Simulation summary

- α-cristobalite SiO2(101) with 4.9 single silanols per nm², etch step (*O)Si(OH)3 + H3PO4(g) → *OH + Si(OH)3(OPO(OH)2)(g) (H3PO4 breaking the last Si-O back bond; once the site has reacted with 2 H2O), 1.63 nm² cell: transition-state theory on RPBE//r2SCAN+rVV10 (remark: r2SCAN+rVV10 missed its lab check on barriers) log₁₀ of the barrier-crossing rate (s⁻¹ per free site) from the gas phase at 250 °C and 1 Torr -17.6, log₁₀ of the barrier-crossing rate (s⁻¹ per free site) from the gas phase at 600 °C and 1 Torr -10.9, log base 10 of the per-second reaction rate constant of the adsorbed species at 25 °C -23.7, log base 10 of the per-second reaction rate constant of the adsorbed species at 250 °C -8.4, log base 10 of the per-second reaction rate constant of the adsorbed species at 600 °C -0.2
- clean Rh(111), reaction NMe2* + H* → HNMe2 (ligand's removal by adsorbed hydrogen; following HNMe2 → NMe2* + H*), 0.99 nm² cell: r2SCAN+rVV10 (remark: not checked against measurements; r2SCAN+rVV10's magnetism here may be an artefact) reaction energy including product desorption 1.54 eV, pre-desorption reaction energy (to adsorbed products) -0.05 eV, product desorption energy 1.59 eV
- a free-standing (110) film of 6 cation layers cut from polar orthorhombic (Pca21) Hf0.5Zr0.5O2, polar axis c, Hf and Zr in alternate planes, bare: r2SCAN+rVV10 (remark: not checked against measurements; the k-mesh can miss a band edge) ionisation energy (mean of both faces) 5.88 eV, Eea averaged over the two sides 1.83 eV, calculated band gap Eg (counting any surface states) 4.05 eV
- gaseous MoO2(OiPr)⁺, singlet, cation of: isopropoxodioxomolybdenum: ωB97X-D3(BJ) Hirshfeld charge of the molybdenum atom 1.31 e, partial charge (Hirshfeld) per terminal O on the central Mo -0.23 e, q_Hirshfeld(OiPr) 0.16 e
- the reaction Mo(NH2)F4* → Mo(NH)F4* + H* on Mo/N-terminated β-Mo2N(001): optB88-vdW//rev-vdW-DF2 (remark: the same calculation in rev-vdW-DF2 missed its lab check) forward activation barrier from the adsorbed reactant 1.30 eV
- amorphous indium gallium zinc oxide with an atomic ratio of In:Ga:Zn = 1:3:2, O atom (bonded to 1 In, 1 Ga and 1 Zn at 1.80 to 2.11 Å), defect-free, quenched sample 4: HSE06 on r2SCAN geometries (remark: such values missed their lab check; a learned potential made the glass) C_Q (e²qQ/h) of ¹⁷O 5.28 MHz
- O in bcc Mo at the Σ = 3 symmetric tilt boundary, GB plane (112), rotation axis [1-10], substituting for Mo 0.2 Å from the boundary plane, one solute atom per 0.73 nm²: r2SCAN meta-GGA (remark: this method missed its lab check; the solute relaxes over 1 Å off that site) E_seg relative to an interstitial site in bulk Mo (negative if bound) -0.18 eV
- gas-phase reaction CF3CHCHC(CF3)O → CF2CCHC(CF3)O + HF: CCSD(T)//PBE0-D3(BJ) (remark: the same calculation in ωB97M-V missed its lab check on main-group barriers) single-step activation enthalpy at 298 K 327.0 kJ/mol
- W2C (space group P-31m), H trapped at a vacancy of C, the lowest of the inequivalent C sites, H next to 6 W, including the vacancy's formation, H taken from H2 gas, removed C referred to the pure element: r2SCAN+rVV10 on rescaled r2SCAN geometries (remark: not checked against measurements) solution energy without ZPE correction 0.16 eV, energy of solution corrected for zero-point vibrations using r2SCAN frequencies 0.17 eV
- calcium-doped ZrO2 in the polar Pca2_1 phase, Ca on 3.12% of cation sites with compensating V_O on 1.56% of O sites, stress-free, one quasi-random Zr31CaO63 cell: DFT (PBEsol) (remark: not checked against measurements) calculated band gap Eg (counting any defect levels) 3.49 eV
- gaseous Mo(acac), name: (acetylacetonato)molybdenum: B2GP-PLYP-D3(BJ)//ωB97X-D3(BJ) (remark: the quartet is spin-contaminated, so the true gap may differ much; a ground state's spin is unsure) E_elec(S = 3/2) − E_elec(S = 5/2) 0.10 eV
- Te-doped InAs (F-43m, 2.8×10²⁰ cm⁻³, 1.56% of As sites substituted), periodic array of neutral dopants, at the undoped r2SCAN+rVV10 lattice, no spin-orbit coupling: TASK on r2SCAN geometries (remark: the same calculation in HSE06 missed its lab check) ΔEBM (pristine host, rigid-band model, equal electron density) 1.230 eV, optical effective mass of the undoped host in the rigid-band approximation at the same electron concentration 0.255 m₀, unscreened Drude plasma frequency of the pure host with equivalent rigid-band electron doping 1.23 eV
- one Al atom on free-standing monolayer 1T-PtSe2 with one Pt vacancy, where it lands from above: r2SCAN+rVV10 QB(Al) 1.20 e, Hirshfeld magnetic moment of Al 0.01 μB, total magnetization 1 μB, shortest Al–Se distance d_min 2.45 angstrom, shortest Al–Pt distance d_min 2.81 angstrom
- gaseous ZnMe(NC4H8), name: methyl(pyrrolidino)zinc: ωB97M-V//ωB97X-D3(BJ) (remark: not checked against measurements; the ion is at best metastable) electron affinity (adiabatic) -0.30 eV, vertical detachment energy of the anion 0.59 eV
- amorphous indium gallium zinc oxide with an atomic ratio of In:Ga:Zn = 10:1:1, O atom (bonded to 2 In and 1 Ga; 2.96 Å from the defect) at interstitial H (charge +1; as a hydroxyl; nearest metals Zn at 2.2 Å, In at 2.5 Å, In at 2.6 Å, In at 2.7 Å and In at 2.9 Å): HSE06 on r2SCAN geometries (remark: such values missed their lab check; a learned potential made the glass) C_Q (e²qQ/h) of ¹⁷O 4.02 MHz
- a-MoO3 surface (4.1 OH nm⁻²) representing the native oxide of molybdenum, butylphosphonic acid adsorbed, 1.46 nm² cell: r2SCAN+rVV10 (remark: one patch of a glass that a learned potential made) change in the cell's dipole moment on adsorption (positive if its positive end points outward) 0.32 e Å, ΔE_ZPE of adsorption 0.06 eV, adsorption entropy from harmonic vibrational frequencies at 250 °C and 1 bar -231 J/(mol K)
- the reaction H2O* → OH* + H* on Ru(0001) precovered with 1.3 PhEt per nm², 1.59 nm² cell, PhEt: ethylbenzene: rev-vdW-DF2 (remark: this method missed its lab check on clean surfaces' barriers; the clean surface's cell may differ in width) TS energy shift, covered minus clean surface, gas-referenced -0.15 eV
- 3C-SiC (space group F-43m), As on C's site: r2SCAN meta-GGA distance between As and its nearest neighbor Si in the +1 charge state 2.18 angstrom, off-center distance of the As dopant, charge state +1 0.00 angstrom
- gaseous CoO(OH)⁺, cation of: hydroxooxocobalt: ωB97M-V//ωB97X-D3(BJ) (remark: a ground state's spin is unsure; spin-contaminated) ground-state 2S + 1 value 4
- amorphous indium gallium zinc oxide with an atomic ratio of In:Ga:Zn = 1:1:4, Zn atom (bonded to 4 O at 1.96 to 2.07 Å), defect-free, quenched sample 3: HSE06 on r2SCAN geometries (remark: such values missed their lab check; a learned potential made the glass) electric quadrupole interaction constant C_Q(⁶⁷Zn) 13.6 MHz
- rutile TiO2 (space group P42/mnm), F on O's site next to F on O's site, charge +2, atom: O with 3 Ti at 1.82 to 2.02 Å, 3.9 Å from the defect: r2SCAN ΔSCF (remark: such values missed their lab check) O 1s XPS chemical shift relative to the defect-free host 0.28 eV, initial-state term of ΔEB(O 1s) (defective minus perfect crystal) 0.20 eV, core-hole screening component of the oxygen 1s XPS chemical shift vs. the defect-free crystal 0.08 eV
- Pt(MeCp)Me3 adsorbed on β-Si3N4(0001) with 6.0 OH and 6.0 NH per nm², coverage 0.67 per nm², intact: HSE06-D3//r2SCAN+rVV10 (remark: not checked against measurements; the surface is metastable, as it has a lower form) Ead (negative values indicate attraction to the surface) -0.72 eV
- gas-phase dissociative ionization e⁻ + BCl2(OSiMe3) → BCl2⁺ + OSiMe3 + 2 e⁻: B2GP-PLYP-D3(BJ)//ωB97X-D3(BJ) (remark: not checked against measurements) Eth (thermochemical, 0 K) 13.83 eV
- amorphous indium gallium zinc oxide with an atomic ratio of In:Ga:Zn = 1:1:2, Zn atom (bonded to 4 O; 3.67 Å from the defect) at an O vacancy (charge 0; the missing O was bonded to 1 In and 3 Zn; nearest metals In at 1.6 Å, Zn at 1.8 Å, Zn at 2.3 Å, Zn at 2.4 Å and Ga at 3.6 Å): r2SCAN meta-GGA (remark: not checked against measurements; a learned potential made the glass; with the core hole its sign may differ) Zn 1s binding energy shift without final-state effects, relative to the Zn average in the defect-free film -0.17 eV, defect-induced initial-state shift in the Zn 1s binding energy of the same atom 0.03 eV